First-principles data

With WC, we obtain for cubic MgAgPdZn (space group F4̄3m, No. 216) (lattice fixed to that of MgRhPdZn) a density of states within about 0.2 eV of the Fermi energy of 0.304 states/eV per atom and a mean magnitude of the group velocity on the Fermi surface of 11.30 10⁵ m/s.